DFT results

Q: What does HSE06 give for BaSi3P2S4 [C2, #5]?
A: The theoretical band gap is 3.05 eV.

Q: What does r2SCAN+U give for SrCoCl4 [I4_1/a, #88]?
A: The D_calc is 3.13 g/cc and the signed distance to the hull of all other phases (positive above) is 16 meV/atom.